First-principles data

Within DFT-PBEsol, 2H-silicon carbide [P63mc] (biaxially strained by +2% in the (11-20) plane) is found to have a total energy per atom referenced to zero strain of 13.06 meV atom⁻¹ and an average in-plane normal stress (+ tensile, − compressive) of 10.48 GPa. Ge7Si [P3m1] was studied in DFT-PBEsol, where its min. optical phonon freq. at Γ (imag. as negative) equals 49.10 1/cm. Cu2Ni6PdSn3 [P-3m1] (biaxially strained by -3% in the (0001) plane) was studied in DFT-PBEsol, where its a-axis lattice constant equals 4.065 Å, its c equals 10.59 Å, its mass density equals 10.32 g cm⁻³, its mean nearest-neighbor separation equals 2.481 Å, its smallest first-neighbour distance of copper equals 2.467 Å and its longest Cu–neighbour distance in the first coordination sphere equals 2.653 Å. A nanosheet of SSeW was studied in DFT-r2SCAN (remark: doubtful), where its vacuum work function equals 5.03 eV. SeTeW [Pm] was studied in r2SCAN+rVV10, where its DOS within ~0.4 eV of E_F equals 0.259 states/eV per atom. NbTaW2 [P2/m] was studied in AM05 (remark: doubtful: it includes the strain energy of another functional's geometry), where its formation energy from the elements equals -0.06 eV atom⁻¹. Ba2O6SnZr [P4/mmm] was studied in SevenNet-l3i5+D3(BJ) (machine-learned potential), where its min. optical phonon freq. at Γ (imag. as negative) equals 83.24 1/cm. Within DFT-PBE, AgTlSe2 [P3m1] is found to have a formation energy from the elements of -0.16 eV atom⁻¹. ScTi4TaGa8 [C2/m] (-3% uniaxial strain along [001]) was studied in PET-MAD-S 1.6 (machine-learned potential), where its total energy per atom referenced to zero strain equals 7.119 meV atom⁻¹ and its σ_uniaxial (tensile > 0) equals -4.701 GPa. La2SSe2 [P-6m2] (biaxially strained by -0.5% in the (10-10) plane) was studied in PBE+D4, where its total energy per atom referenced to zero strain equals 0.364 meV atom⁻¹ and its average in-plane normal stress (+ tensile, − compressive) equals -0.342 GPa. PtPd2NiSi4 [P4mm] was studied in PW91 (remark: doubtful: it includes the strain energy of another functional's geometry), where its formation energy from the elements equals -0.45 eV atom⁻¹. Within DFT (LDA), Cd3PbSe2Te2 [Pm] (remark: doubtful) is found to have a m_h* (harmonic average over directions) of 1.257 mₑ. Within LAK, CrMnSTe [P3m1] is found to have a DOS within ~0.2 eV of E_F of 0.413 states/eV per atom, an average band velocity magnitude at E_F of 3.211 10⁵ m/s, a DOS spin polarization near E_F of -90.01 % and a maximum local spin moment of 4.007 μ_B. Within DFT-r2SCAN, HfWN2 [P-6m2] (at 4 GPa) is found to have a volume per atom of 10.7 Å3/atom. YSc2Ga2N5 [Immm] was studied in SevenNet-0 (machine-learned potential), where its isotropic shear modulus μ (Hill approximation) equals 98.32 GPa and its polycrystalline Young's modulus (Hill) equals 253.0 GPa. Ge2Si9Sn3 [R3m] was studied in PET-OMat-S (machine-learned potential), where its elastic stiffness constant C11 equals 103.5 GPa, its elastic stiffness constant C12 equals 35.61 GPa, its elastic stiffness constant C13 equals 50.50 GPa, its elastic stiffness constant C33 equals 91.12 GPa and its elastic stiffness constant C44 equals -38.97 GPa. Within DFT-PBE, Ge4Li9 [P63/mmc] (ε_[0001] = -2.4%, uniaxial) is found to have a DOS within ~0.4 eV of E_F of 0.196 states/eV per atom, a total energy per atom referenced to zero strain of 3.445 meV atom⁻¹ and a σ_uniaxial (tensile > 0) of -3.043 GPa. Within DFT (LDA), In2Ga6Te3Se5 [P3m1] (at 2 GPa) is found to have a theoretical smallest direct gap of 0.254 eV. Within PW91, SnPbGe2 [P-4m2] (-1.5% biaxial strain in the (110) plane) (remark: doubtful) is found to have a DOS within ~0.2 eV of E_F of 0.124 states/eV per atom. AsGa2In3P4 [R3m] (ε_[0001] = -0.75%, uniaxial) was studied in DFT-PBE, where its a-axis lattice constant equals 4.128 Å, its c equals 50.15 Å, its mass density equals 4.594 g cm⁻³, its mean nearest-neighbor separation equals 2.468 Å, its smallest first-neighbour distance of arsenic equals 2.513 Å and its longest As–neighbour distance in the first coordination sphere equals 2.659 Å. N5Sc4Y [C2/m] was studied in SevenNet-l3i5+D3(BJ) (machine-learned potential), where its volume per atom equals 11.9 Å3/atom. Within PET-OMAD-S (machine-learned potential), InGaAlN3 [Cc] is found to have a min. optical phonon freq. at Γ (imag. as negative) of 115.4 1/cm. AsCNa2O7Sn [P21/m] was studied in DFT (LDA) (remark: doubtful: it includes the strain energy of another functional's geometry), where its formation energy from the elements equals -1.76 eV atom⁻¹. Within DFT (LDA), AsGa3PSb [P3m1] (biaxially strained by -1.5% in the (0001) plane) is found to have a total energy per atom referenced to zero strain of 5.262 meV atom⁻¹ and an average in-plane normal stress (+ tensile, − compressive) of -2.480 GPa.